Formula; System; Functional; Remark; Result
monoclinic gallia; complex of an indium-for-gallium substitution and a gallium interstitial (In_Ga–Ga_i), charge +3, on the Ga site with 4 O at 1.84 to 1.87 Å and the Ga site with 6 O at 1.94 to 2.07 Å, atom: Ga with 4 O at 1.75 to 1.90 Å, part of the defect; r2SCAN ΔSCF; such values missed their lab check, which had only other elements; "Ga 2p binding energy minus its site-averaged value in the defect-free lattice 1.77 eV; initial-state component of the Ga 2p XPS chemical shift, referenced to the mean of all gallium sites in the defect-free crystal 1.93 eV; ΔE_B(Ga 2p) due to final-state effects (vs. site-averaged Ga in the pristine host) -0.16 eV"
gallium zinc oxide (amorphous, 5 Ga per 1 Zn); "Ga atom (neighbours O at 1.79, 1.83 and 1.83 Å; H at 1.59 Å; nearest metal Ga at 3.08 Å; 1.59 Å from the defect) at an O vacancy with two H 2.7 and 4.2 Å away (charge +2; as one H on metal and a hydroxyl; the missing O was bonded to 3 Ga; the metals nearest to the vacant site are Ga at 2.0 Å, Ga at 2.1 Å, Ga at 2.4 Å, Ga at 2.8 Å and Ga at 3.4 Å)"; r2SCAN ΔSCF; "not checked against measurements; a learned potential made the glass; without the cell's charged background, about 0.2 eV higher per unit of positive charge"; ΔBE(Ga 2p) relative to the Ga mean in the defect-free film 0.11 eV